Task: estimate the DFT (r2SCAN) result for VHfP (Pnma, no. 62).
Answer: density ρ 9.71 g/cm3, formation energy ΔEcp relative to the most competing phases -146 meV/atom, cohesive energy (E_coh) 5.98 eV atom⁻¹ and density of states at the Fermi level 0.42 per eV per atom

Task: estimate the r2SCAN+rVV10 result for Ag2SrGeS4 (I222, no. 23).
Answer: density ρ 4.73 g/cm3, formation energy ΔEcp relative to the most competing phases -23 meV/atom and cohesive energy (E_coh) 3.97 eV atom⁻¹
Experiment gives Ag2SrGeS4 (tetragonal, I-42m) a density of 4.688 g/cm³ (calculated from X-ray cell).

Task: estimate the DFT-PBEsol result for La8Ge5Te (I-4, no. 82).
Answer: density ρ 6.70 g/cm3, formation energy ΔEcp relative to the most competing phases 3 meV/atom and density of states at the Fermi level 0.92 per eV per atom

Q: What does DFT (r2SCAN) give for RuPrO3 (Pnma, no. 62)?
A: The density ρ is 7.77 g/cm3 and the formation energy ΔEcp relative to the most competing phases is 48 meV/atom.

Q: What does DFT (r2SCAN) give for Ru2Tb5Te2 (Cmce, no. 64)?
A: The density ρ is 8.84 g/cm3, the formation energy ΔEcp relative to the most competing phases is 18 meV/atom and the density of states at the Fermi level is 0.42 per eV per atom.

Q: What does r2SCAN+rVV10 give for Pd2MgSi (Pnma, no. 62)?
A: The density ρ is 7.12 g/cm3, the formation energy ΔEcp relative to the most competing phases is 19 meV/atom, the cohesive energy (E_coh) is 4.54 eV atom⁻¹ and the density of states at the Fermi level is 0.37 per eV per atom.

Q: What does DFT (r2SCAN) give for Zn3Sr4Ge (Pmm2, no. 25)?
A: The density ρ is 4.17 g/cm3, the formation energy ΔEcp relative to the most competing phases is 48 meV/atom, the cohesive energy (E_coh) is 2.27 eV atom⁻¹ and the density of states at the Fermi level is 0.63 per eV per atom.

Q: What does DFT (r2SCAN) give for Ti4MgN5 (C2/m, no. 12)?
A: The density ρ is 4.98 g/cm3, the formation energy ΔEcp relative to the most competing phases is 5 meV/atom, the cohesive energy (E_coh) is 6.24 eV atom⁻¹ and the density of states at the Fermi level is 0.36 per eV per atom.

Q: What does r2SCAN+U give for CrCdIO6 (P312, no. 149)?
A: The density ρ is 5.89 g/cm3 and the formation energy ΔEcp relative to the most competing phases is -11 meV/atom.

Task: estimate the r2SCANh result for W2CaO6 (Pnma, no. 62).
Answer: density ρ 7.52 g/cm3 and formation energy ΔEcp relative to the most competing phases 98 meV/atom

Task: estimate the DFT (r2SCAN) result for Fe6ScGe6 (P6/mmm, no. 191).
Answer: density ρ 7.53 g/cm3, formation energy ΔEcp relative to the most competing phases -13 meV/atom, cohesive energy (E_coh) 4.46 eV atom⁻¹ and density of states at the Fermi level 0.41 per eV per atom

Q: What does r2SCAN+rVV10 give for Sr4Se3S (R-3m, no. 166)?
A: The density ρ is 4.35 g/cm3, the formation energy ΔEcp relative to the most competing phases is 4 meV/atom and the cohesive energy (E_coh) is 4.78 eV atom⁻¹.

Task: estimate the r2SCAN+rVV10 result for cadmium orthophosphate (P21/c, no. 14).
Answer: density ρ 5.26 g/cm3, formation energy ΔEcp relative to the most competing phases 42 meV/atom and cohesive energy (E_coh) 4.65 eV atom⁻¹

Q: What does DFT (r2SCAN) give for Y4SiS3 (I4/mmm, no. 139)?
A: The density ρ is 4.49 g/cm3, the formation energy ΔEcp relative to the most competing phases is -9 meV/atom, the cohesive energy (E_coh) is 5.75 eV atom⁻¹ and the density of states at the Fermi level is 0.31 per eV per atom.

Q: What does r2SCAN+rVV10 give for GeSiS4 (I-4)?
A: The density ρ is 2.81 g/cm3, the formation energy ΔEcp relative to the most competing phases is -1 meV/atom and the cohesive energy (E_coh) is 4.11 eV atom⁻¹.

Q: What does DFT (r2SCAN) give for Co4Mn3Ge (I4/mmm, no. 139)?
A: The density ρ is 8.55 g/cm3, the formation energy ΔEcp relative to the most competing phases is 37 meV/atom, the cohesive energy (E_coh) is 4.25 eV atom⁻¹ and the density of states at the Fermi level is 0.63 per eV per atom.

Task: estimate the DFT (r2SCAN) result for Zn4KSbO7 (P63mc, no. 186).
Answer: density ρ 5.47 g/cm3, formation energy ΔEcp relative to the most competing phases -7 meV/atom and cohesive energy (E_coh) 3.94 eV atom⁻¹

Q: What does DFT (r2SCAN) give for DyCoSn (Pnma)?
A: The density ρ is 9.03 g/cm3, the formation energy ΔEcp relative to the most competing phases is 51 meV/atom and the density of states at the Fermi level is 0.51 per eV per atom.

Q: What does DFT-PBEsol give for Ca3GeN (Pm-3m)?
A: The density ρ is 3.20 g/cm3, the formation energy ΔEcp relative to the most competing phases is 5 meV/atom and the density of states at the Fermi level is 0.86 per eV per atom.

Q: What does r2SCAN+rVV10 give for Ba4SI3 (P2/c, no. 13)?
A: The density ρ is 5.10 g/cm3, the formation energy ΔEcp relative to the most competing phases is 21 meV/atom, the cohesive energy (E_coh) is 3.83 eV atom⁻¹ and the density of states at the Fermi level is 0.48 per eV per atom.

Q: What does DFT (r2SCAN) give for Ru2GeP (P21/c, no. 14)?
A: The density ρ is 9.06 g/cm3, the formation energy ΔEcp relative to the most competing phases is -7 meV/atom, the cohesive energy (E_coh) is 5.44 eV atom⁻¹ and the density of states at the Fermi level is 0.29 per eV per atom.

Task: estimate the r2SCAN+U result for potassium gadolinium double tungstate (C2/c, no. 15).
Answer: density ρ 7.14 g/cm3 and formation energy ΔEcp relative to the most competing phases -42 meV/atom
As measured, KGdW2O8 (C2/c) has a density of 7.3 g/cm³ (monoclinic).

Task: estimate the DFT (r2SCAN) result for L12 Ir3Ti (Pm-3m, no. 221).
Answer: density ρ 18.16 g/cm3, formation energy ΔEcp relative to the most competing phases -106 meV/atom, cohesive energy (E_coh) 7.30 eV atom⁻¹ and density of states at the Fermi level 0.67 per eV per atom

Q: What does DFT (r2SCAN) give for Au6Cd8Al (R-3)?
A: The density ρ is 11.30 g/cm3, the formation energy ΔEcp relative to the most competing phases is -1 meV/atom, the cohesive energy (E_coh) is 2.42 eV atom⁻¹ and the density of states at the Fermi level is 0.32 per eV per atom.